1. LaYAu2Si2 (P-3m1): DFT-r2SCAN volume-normalized absorption cross section of a small nanosphere in water (400–700 nm) 19 μm²/μm³, volume-normalized absorption cross section of a small nanosphere in water (700–1350 nm) 5.5 μm²/μm³
2. RhIr8 (I4/mmm): DFT-r2SCAN volume-normalized absorption cross section of a small nanosphere in water (400–700 nm) 6.8 μm²/μm³, volume-normalized absorption cross section of a small nanosphere in water (700–1350 nm) 1.9 μm²/μm³